DFT results

| Crystal | Space group | Case | Functional | Calculated bandgap energy [eV] | lab value |
|---|---|---|---|---|---|
| MoCo | #166 | (0001) plane strained biaxially by +1.5% | WC | 0.0 | - |
| Zn2NiO3 | P-3m1 | -2% biaxial strain in the (0001) plane | r2SCAN+rVV10 | 1.7 | - |
| TiO2 | P6222 | - | GGA-PBE | 3.4 | TiO2 (phase not stated): band gap 3.0 eV (bulk) |
| CdHgBr4 | #115 | (001) plane strained biaxially by +1.5% | GW (G0W0 from PBE) | 3.1 | - |
| Nb6AsP5 | #44 | +2.4% strain along [010], no Poisson relaxation | GGA-PBEsol | 0.0 | - |
| CoPd2Si6 | #71 | keeping the CoNi2Si6 lattice | LDA (VWN) | 0.0 | - |
| octalithium stannate | #148 | - | GGA-PBE | 4.1 | - |
| aluminum monotelluride | - | 2D form | LDA (VWN) | 1.4 | - |